Calculated properties

CuSiAsS (R3m) / HSE / average electron effective mass 0.26 m₀
ordered MgMnS1.5Te0.5 (Pm) / r²SCAN / average electron effective mass 0.83 m₀
BaSrGe (F-43m) / GLLB-SC / average electron effective mass 1.05 m₀
trilithium phosphate (I-42m) / GGA-PBEsol / average electron effective mass 0.62 m₀
ZrSn5N8 (R-3m) / r²SCAN / average electron effective mass 0.14 m₀
KGaPo2 (I4/mcm) / MS-PBEl / average electron effective mass 0.25 m₀
ordered Fr3TeSe0.5S0.5 (P3) / rMGGAC (remark: doubtful) / average electron effective mass 0.67 m₀
Ba3Lu4O9 (R32) / r²SCAN / average electron effective mass 0.59 m₀
strontium tellurate (P2/c) / GGA-PBEsol / average electron effective mass 0.50 m₀
Li2RbPS4 (I-42m) / SOGGA / average electron effective mass 0.58 m₀
AgHgPSe4 (Pc) / GGA-PBEsol / average electron effective mass 0.10 m₀
ScAgS2 (C2) / mBJ / average electron effective mass 0.81 m₀